Relaxed structures from a DFT study of Sn on Ga's site at the As core of the Lomer edge dislocation in GaAs (F-43m)

They can include metastable forms and reference structures, such as a clean host or a free molecule. Learned potentials proposed many of the starting structures, and made any amorphous part.

The defect in the dipole's cell (As280Ga279Sn, charge +1), relaxed in r2SCAN:
560
Lattice="19.9079 -20.1493 -2.0116 19.9108 20.1493 1.9971 0 0 16.0337" pbc="T T T"
Ga 19.95 -18.017 -0.006
As 22.051 -16.582 0.004
As 18.064 -16.534 0.008
Ga 24.445 -12.283 -0.001
Ga 20.443 -12.223 0.045
Ga 16.534 -12.142 0.002
Ga 12.625 -11.979 -0.004
As 26.518 -10.883 -0.007
As 18.523 -10.753 0.003
As 22.464 -10.808 0.001
As 10.613 -10.673 -0.004
As 14.633 -10.677 -0.004
Ga 8.632 -6.675 -0.003
Ga 12.594 -6.671 -0.004
Ga 16.491 -6.55 0.003
Ga 20.367 -6.46 0.002
Ga 24.384 -6.453 -0.001
Ga 28.47 -6.377 -0.009
Ga 32.582 -6.381 -0.011
As 10.612 -5.36 -0.004
As 6.727 -5.224 -0.003
As 14.497 -5.217 -0.003
As 18.352 -5.03 -0.006
As 22.32 -5.02 -0.007
As 26.362 -4.968 -0.008
As 34.693 -4.979 -0.012
As 30.525 -4.856 -0.011
Ga 9.4 -1.239 -0.004
Ga 11.833 -1.236 -0.004
Ga 1.543 -0.75 0
Ga 5.557 -0.826 -0.002
Ga 15.679 -0.819 -0.006
Ga 19.692 -0.738 -0.007
Ga 23.727 -0.694 -0.008
Ga 37.318 -0.708 -0.014
Ga 27.817 -0.619 -0.01
Ga 33.222 -0.628 -0.012
As 19.555 -19.411 1.999
Ga 18.284 -15.099 2.002
Ga 22.267 -15.144 2
As 20.329 -13.682 2.011
As 24.352 -13.739 1.998
As 16.472 -13.522 2.001
Ga 22.458 -9.353 2.004
Ga 26.505 -9.39 1.997
Ga 10.613 -9.331 2
Ga 14.622 -9.329 2
Ga 18.527 -9.348 2.006
As 8.605 -8.017 2.001
As 12.621 -8.014 1.999
As 16.573 -7.929 2
As 20.47 -7.894 1.998
As 24.469 -7.923 1.996
As 28.514 -7.875 1.994
Ga 10.615 -4.028 2
Ga 6.846 -3.865 2.001
Ga 14.384 -3.857 2.001
Ga 18.159 -3.617 1.999
Ga 22.13 -3.587 1.998
Ga 26.222 -3.513 1.996
Ga 34.828 -3.525 1.992
Ga 30.522 -3.363 1.993
As 8.791 -2.511 2
As 12.437 -2.51 2.001
As 5.122 -2.215 2.003
As 16.109 -2.211 1.998
As 20.049 -2.144 1.997
As 24.06 -2.113 1.996
As 36.991 -2.123 1.991
As 28.224 -2.02 1.994
As 32.824 -2.029 1.993
Ga 8.192 1.906 2.003
Ga 13.055 1.909 1.999
Ga 4.066 2.084 2.009
Ga 17.181 2.1 1.997
Ga 21.192 2.148 1.996
Ga 25.128 2.207 1.996
Ga 35.908 2.19 1.995
Ga 28.79 2.682 1.993
Ga 32.254 2.678 1.993
As 10.62 3.104 2.001
As 6.245 3.463 2.005
As 14.995 3.467 1.999
As 19.099 3.585 1.997
As 23.068 3.638 1.996
As 26.768 3.934 1.994
As 34.279 3.928 1.993
As 30.525 4.277 1.993
Ga 8.608 7.715 2.003
Ga 12.638 7.716 2
Ga 16.713 7.864 1.998
Ga 20.703 7.899 1.997
Ga 24.596 8.008 1.995
Ga 28.508 8.171 1.994
As 10.62 9.242 2.001
As 14.632 9.264 1.999
As 18.689 9.336 1.998
As 22.61 9.396 1.995
As 26.502 9.471 1.995
Ga 24.645 13.584 1.995
Ga 16.765 13.677 1.999
Ga 20.775 13.671 1.997
As 18.824 15.119 1.998
As 22.787 15.11 1.996
Ga 19.951 -18.009 4.001
As 22.047 -16.571 4
As 18.072 -16.52 4.001
Ga 24.438 -12.28 3.999
Ga 20.441 -12.242 4
Ga 16.54 -12.139 4.002
Ga 12.627 -11.978 4.003
As 26.515 -10.883 3.998
As 18.529 -10.754 4.002
As 22.457 -10.811 3.999
As 10.613 -10.673 4.004
As 14.634 -10.678 4.002
Ga 8.632 -6.675 4.005
Ga 12.596 -6.672 4.003
Ga 16.495 -6.556 4.002
Ga 20.367 -6.465 4
Ga 24.38 -6.46 3.999
Ga 28.469 -6.377 3.998
Ga 32.582 -6.381 3.997
As 10.613 -5.361 4.004
As 6.727 -5.225 4.005
As 14.5 -5.221 4.003
As 18.353 -5.033 4.001
As 22.319 -5.022 4
As 26.359 -4.971 3.998
As 34.693 -4.979 3.996
As 30.525 -4.856 3.997
Ga 9.399 -1.238 4.004
Ga 11.832 -1.235 4.004
Ga 5.558 -0.828 4.008
Ga 15.678 -0.818 4.002
Ga 1.542 -0.749 4.009
Ga 19.692 -0.737 4.001
Ga 23.727 -0.693 3.999
Ga 37.321 -0.706 3.995
Ga 27.817 -0.618 3.998
Ga 33.224 -0.627 3.997
As 7.751 0.529 4.007
As 13.482 0.53 4.003
As 3.68 0.687 4.012
As 17.555 0.697 4.001
As 21.587 0.748 4
As 25.623 0.82 4
As 35.424 0.807 3.999
As 29.28 1.345 3.998
As 31.766 1.341 3.997
Ga 10.623 4.63 4.005
Ga 6.411 4.907 4.008
Ga 14.834 4.909 4.003
Ga 18.886 5.008 4.001
Ga 22.851 5.054 4
Ga 26.678 5.307 3.998
Ga 34.366 5.302 3.997
Ga 30.523 5.577 3.997
As 8.586 6.212 4.006
As 12.654 6.212 4.004
As 16.796 6.412 4.002
As 20.814 6.477 4.001
As 24.664 6.631 3.999
As 28.515 6.837 3.998
As 32.533 6.836 3.997
Ga 10.62 10.746 4.005
Ga 14.644 10.753 4.003
Ga 18.689 10.78 4.002
Ga 22.612 10.788 4
Ga 26.514 10.816 3.999
As 16.679 12.218 4.003
As 20.671 12.248 4.001
As 24.564 12.216 3.999
As 12.631 12.272 4.004
Ga 19.013 16.548 4.002
Ga 22.984 16.521 4.001
As 21.094 17.998 4.001
As 19.555 -19.411 6.003
Ga 18.284 -15.099 6
Ga 22.267 -15.144 6
As 20.329 -13.682 5.99
As 24.352 -13.739 6
As 16.472 -13.522 6.003
Ga 22.458 -9.353 5.994
Ga 26.505 -9.39 6
Ga 10.613 -9.331 6.008
Ga 14.622 -9.329 6.004
Ga 18.527 -9.348 5.997
As 8.605 -8.016 6.009
As 12.621 -8.014 6.007
As 16.573 -7.929 6.004
As 20.47 -7.894 6.002
As 24.469 -7.923 6.001
As 28.514 -7.875 6.001
Ga 10.615 -4.028 6.008
Ga 6.847 -3.867 6.009
Ga 14.384 -3.857 6.005
Ga 18.159 -3.617 6.003
Ga 22.13 -3.587 6.002
Ga 26.222 -3.513 6
Ga 34.828 -3.525 6
Ga 30.522 -3.363 6.001
As 8.791 -2.511 6.008
As 12.437 -2.51 6.008
As 5.123 -2.218 6.011
As 16.109 -2.21 6.005
As 20.049 -2.144 6.004
As 24.06 -2.113 6.003
As 36.991 -2.123 5.999
As 28.224 -2.02 6.002
As 32.824 -2.029 6
Ga 8.19 1.908 6.01
Ga 13.054 1.91 6.007
Ga 4.06 2.094 6.012
Ga 17.181 2.1 6.005
Ga 21.192 2.148 6.004
Ga 25.128 2.207 6.004
Ga 35.917 2.2 5.998
Ga 28.79 2.683 6.002
Ga 32.256 2.678 6.001
As 10.619 3.105 6.009
As 6.244 3.465 6.01
As 14.995 3.467 6.007
As 19.099 3.585 6.006
As 23.068 3.638 6.005
As 26.769 3.934 6.002
As 34.28 3.929 6
As 30.525 4.277 6.001
Ga 8.606 7.717 6.009
Ga 12.637 7.716 6.008
Ga 16.712 7.864 6.007
Ga 20.703 7.899 6.005
Ga 24.596 8.008 6.003
Ga 28.509 8.171 6.002
As 10.619 9.242 6.009
As 14.632 9.264 6.008
As 18.689 9.336 6.006
As 22.61 9.396 6.004
As 26.502 9.471 6.003
Ga 24.645 13.584 6.003
Ga 16.765 13.677 6.007
Ga 20.775 13.671 6.005
As 18.824 15.119 6.006
As 22.787 15.11 6.005
Ga 19.95 -18.017 8.008
As 22.051 -16.582 7.996
As 18.064 -16.534 7.993
Ga 24.445 -12.283 7.999
Ga 20.443 -12.222 7.956
Ga 16.534 -12.142 8.002
Ga 12.625 -11.979 8.01
As 26.518 -10.883 8.004
As 18.523 -10.752 8
As 22.464 -10.808 7.998
As 10.613 -10.673 8.012
As 14.633 -10.677 8.008
Ga 8.632 -6.675 8.013
Ga 12.595 -6.671 8.01
Ga 16.491 -6.55 8.001
Ga 20.367 -6.46 7.998
Ga 24.384 -6.453 7.998
Ga 28.47 -6.377 8.004
Ga 32.582 -6.381 8.005
As 10.613 -5.36 8.012
As 6.727 -5.225 8.014
As 14.497 -5.217 8.009
As 18.353 -5.03 8.007
As 22.32 -5.02 8.006
As 26.362 -4.968 8.004
As 34.693 -4.979 8.004
As 30.525 -4.856 8.005
Ga 9.4 -1.239 8.012
Ga 11.833 -1.236 8.013
Ga 5.559 -0.828 8.014
Ga 15.679 -0.819 8.009
Ga 1.542 -0.749 8.015
Ga 19.692 -0.738 8.008
Ga 23.727 -0.694 8.007
Ga 37.321 -0.706 8.002
Ga 27.817 -0.619 8.006
Ga 33.224 -0.627 8.003
As 7.752 0.528 8.014
As 13.483 0.529 8.011
As 3.681 0.687 8.012
As 17.555 0.696 8.009
As 21.587 0.747 8.008
As 25.623 0.819 8.008
As 35.424 0.807 7.998
As 29.28 1.345 8.006
As 31.766 1.341 8.004
Ga 10.623 4.63 8.013
Ga 6.411 4.907 8.013
Ga 14.834 4.909 8.011
Ga 18.886 5.008 8.01
Ga 22.851 5.054 8.009
Ga 26.678 5.307 8.007
Ga 34.366 5.302 8.003
Ga 30.523 5.577 8.005
As 8.586 6.212 8.013
As 12.654 6.212 8.012
As 16.796 6.412 8.011
As 20.814 6.477 8.009
As 24.664 6.631 8.007
As 28.515 6.837 8.006
As 32.533 6.836 8.004
Ga 10.62 10.746 8.012
Ga 14.644 10.753 8.012
Ga 18.689 10.78 8.011
Ga 22.612 10.788 8.008
Ga 26.514 10.816 8.007
As 16.679 12.218 8.011
As 20.671 12.248 8.009
As 24.564 12.216 8.007
As 12.631 12.272 8.012
Ga 19.013 16.548 8.01
Ga 22.984 16.52 8.009
As 21.094 17.997 8.009
As 20.323 -13.76 9.893
As 19.554 -19.413 10.012
Ga 22.302 -15.181 10.004
Ga 18.238 -15.141 10.003
As 24.358 -13.74 10.004
As 16.467 -13.522 10.007
Ga 26.511 -9.392 10.005
Ga 10.611 -9.33 10.015
Ga 14.618 -9.33 10.009
Ga 18.521 -9.32 9.969
Ga 22.466 -9.323 9.967
As 8.604 -8.016 10.018
As 12.619 -8.013 10.015
As 16.562 -7.917 10.009
As 20.471 -7.883 10.01
As 24.481 -7.912 10.005
As 28.516 -7.875 10.01
Ga 10.615 -4.029 10.017
Ga 6.846 -3.865 10.018
Ga 14.385 -3.859 10.015
Ga 18.16 -3.617 10.011
Ga 22.13 -3.587 10.01
Ga 26.221 -3.514 10.01
Ga 34.828 -3.525 10.008
Ga 30.522 -3.363 10.009
As 8.791 -2.511 10.017
As 12.438 -2.511 10.017
As 5.122 -2.215 10.019
As 16.11 -2.211 10.014
As 20.049 -2.144 10.013
As 24.06 -2.113 10.012
As 36.991 -2.123 10.006
As 28.223 -2.021 10.011
As 32.824 -2.029 10.008
Ga 8.192 1.906 10.018
Ga 13.055 1.909 10.015
Ga 4.066 2.084 10.015
Ga 17.182 2.099 10.013
Ga 21.192 2.148 10.013
Ga 25.128 2.207 10.012
Ga 35.908 2.19 10.002
Ga 28.789 2.682 10.01
Ga 32.254 2.678 10.008
As 10.62 3.104 10.016
As 6.246 3.463 10.016
As 14.995 3.467 10.015
As 19.099 3.585 10.014
As 23.068 3.638 10.013
As 26.768 3.934 10.011
As 34.279 3.927 10.007
As 30.524 4.277 10.009
Ga 8.608 7.715 10.016
Ga 12.638 7.716 10.016
Ga 16.713 7.864 10.015
Ga 20.703 7.899 10.013
Ga 24.596 8.008 10.012
Ga 28.508 8.171 10.01
As 10.62 9.242 10.017
As 14.632 9.264 10.016
As 18.689 9.336 10.015
As 22.61 9.396 10.012
As 26.502 9.471 10.011
Ga 24.645 13.584 10.012
Ga 16.765 13.677 10.015
Ga 20.775 13.671 10.014
As 18.824 15.119 10.014
As 22.787 15.11 10.013
Ga 19.949 -18.022 12.018
As 22.046 -16.576 12.017
As 18.065 -16.536 12.017
Sn 20.446 -12.255 12.017
Ga 24.49 -12.309 12.016
Ga 16.491 -12.164 12.019
Ga 12.613 -11.98 12.02
As 26.535 -10.88 12.015
As 10.606 -10.671 12.021
As 14.616 -10.671 12.019
As 18.417 -10.67 12.018
As 22.573 -10.729 12.016
Ga 8.632 -6.675 12.022
Ga 12.595 -6.672 12.02
Ga 16.495 -6.552 12.019
Ga 20.367 -6.457 12.017
Ga 24.38 -6.456 12.015
Ga 28.47 -6.377 12.014
Ga 32.582 -6.381 12.013
As 10.613 -5.36 12.021
As 6.727 -5.224 12.022
As 14.499 -5.22 12.02
As 18.353 -5.03 12.017
As 22.32 -5.019 12.016
As 26.36 -4.97 12.015
As 34.693 -4.979 12.013
As 30.525 -4.856 12.014
Ga 9.4 -1.239 12.021
Ga 11.833 -1.236 12.021
Ga 1.543 -0.75 12.024
Ga 5.557 -0.826 12.024
Ga 15.679 -0.819 12.018
Ga 19.692 -0.738 12.018
Ga 23.727 -0.694 12.016
Ga 37.318 -0.708 12.011
Ga 27.816 -0.619 12.015
Ga 33.222 -0.628 12.012
As 7.752 0.529 12.023
As 13.483 0.529 12.019
As 3.679 0.691 12.024
As 17.556 0.696 12.018
As 21.587 0.747 12.017
As 25.623 0.819 12.017
As 35.422 0.806 12.009
As 29.279 1.344 12.014
As 31.766 1.341 12.013
Ga 10.625 4.628 12.021
Ga 6.418 4.9 12.021
Ga 14.835 4.908 12.019
Ga 18.886 5.008 12.018
Ga 22.851 5.054 12.017
Ga 26.677 5.306 12.015
Ga 34.358 5.298 12.011
Ga 30.521 5.576 12.013
As 8.589 6.211 12.021
As 12.655 6.211 12.02
As 16.797 6.411 12.019
As 20.814 6.476 12.018
As 24.664 6.631 12.016
As 28.514 6.837 12.014
As 32.531 6.837 12.012
Ga 10.622 10.745 12.02
Ga 14.644 10.753 12.02
Ga 18.689 10.78 12.019
Ga 22.612 10.788 12.017
Ga 26.514 10.816 12.015
As 16.679 12.218 12.02
As 20.671 12.249 12.018
As 24.563 12.216 12.016
As 12.632 12.272 12.021
Ga 19.013 16.548 12.019
Ga 22.984 16.521 12.017
As 21.094 17.998 12.017
As 19.554 -19.413 14.024
Ga 22.302 -15.181 14.03
Ga 18.238 -15.141 14.032
As 24.358 -13.74 14.028
As 16.467 -13.522 14.031
Ga 26.511 -9.392 14.025
Ga 10.611 -9.33 14.026
Ga 14.618 -9.33 14.029
As 8.604 -8.015 14.026
As 12.619 -8.013 14.025
As 16.562 -7.917 14.029
As 20.471 -7.883 14.024
As 24.481 -7.912 14.026
As 28.516 -7.875 14.019
Ga 10.615 -4.028 14.025
Ga 6.846 -3.865 14.026
Ga 14.385 -3.859 14.025
Ga 18.16 -3.617 14.024
Ga 22.13 -3.587 14.022
Ga 26.221 -3.514 14.02
Ga 34.827 -3.525 14.017
Ga 30.521 -3.363 14.018
As 8.791 -2.511 14.025
As 12.438 -2.511 14.025
As 5.122 -2.216 14.028
As 16.11 -2.211 14.023
As 20.049 -2.144 14.022
As 24.06 -2.113 14.021
As 36.99 -2.124 14.016
As 28.223 -2.021 14.019
As 32.823 -2.029 14.017
Ga 8.192 1.905 14.027
Ga 13.055 1.909 14.024
Ga 4.064 2.087 14.029
Ga 17.182 2.099 14.022
Ga 21.192 2.148 14.021
Ga 25.128 2.207 14.021
Ga 35.904 2.188 14.015
Ga 28.789 2.682 14.018
Ga 32.253 2.677 14.017
As 10.62 3.104 14.025
As 6.245 3.463 14.027
As 14.995 3.467 14.024
As 19.099 3.585 14.022
As 23.068 3.638 14.021
As 26.768 3.934 14.019
As 34.278 3.928 14.017
As 30.524 4.277 14.018
Ga 8.62 7.712 14.026
Ga 12.641 7.715 14.025
Ga 16.714 7.864 14.023
Ga 20.703 7.899 14.022
Ga 24.594 8.007 14.02
Ga 28.505 8.17 14.019
As 10.626 9.242 14.026
As 14.634 9.264 14.024
As 18.69 9.336 14.023
As 22.609 9.396 14.021
As 26.5 9.471 14.02
Ga 24.645 13.584 14.02
Ga 16.765 13.677 14.024
Ga 20.775 13.671 14.022
As 18.824 15.119 14.023
As 22.787 15.11 14.021
As 20.323 -13.76 14.141
Ga 18.521 -9.32 14.068
Ga 22.466 -9.323 14.066
As 7.752 0.529 16.032
As 13.483 0.529 16.028
As 3.679 0.691 16.034
As 17.555 0.696 16.026
As 21.587 0.747 16.025
As 25.623 0.819 16.025
As 35.423 0.807 16.022
As 29.279 1.345 16.023
As 31.766 1.341 16.022
Ga 10.625 4.628 16.03
Ga 6.418 4.9 16.033
Ga 14.835 4.909 16.028
Ga 18.886 5.008 16.026
Ga 22.851 5.054 16.026
Ga 26.677 5.306 16.023
Ga 34.358 5.298 16.022
Ga 30.521 5.576 16.023
As 8.589 6.211 16.032
As 12.655 6.211 16.029
As 16.797 6.411 16.028
As 20.814 6.476 16.026
As 24.664 6.631 16.024
As 28.514 6.837 16.023
As 32.531 6.837 16.022
Ga 10.622 10.745 16.031
Ga 14.644 10.753 16.029
Ga 18.689 10.78 16.027
Ga 22.612 10.788 16.025
Ga 26.514 10.816 16.024
As 16.679 12.218 16.028
As 20.671 12.249 16.026
As 24.563 12.216 16.024
As 12.632 12.272 16.029
Ga 19.013 16.548 16.027
Ga 22.984 16.521 16.026
As 21.094 17.998 16.026
